Calculated properties

Ca2SeBr2 (P-3m1) | HSE06 | calculated bandgap energy 4.24 eV
YPd2Cd (Fm-3m) | PBE | calculated bandgap energy 0.00 eV